First-principles data

Crystal & System & Functional & Remark & Transition level below conduction band (0/-1) [eV] & Transition level above valence band (0/-1) [eV] \\
\hline
interstitial oxygen in low-density amorphous InGaZnO$_{4}$ (5.53 g/cm³) & at a site where it rests at charge 0 as a peroxide ion, with O bonded to Zn at 2.00 Å, In at 2.16 Å, and O bonded to Zn at 2.06 Å, Zn at 2.11 Å, In at 2.28 Å & HSE06 hybrid DFT & a learned potential made the glass; not checked against measurements, and a related check on crystals missed; a single hole may be bound too weakly; one site in one model & 0.50 & 2.07 \\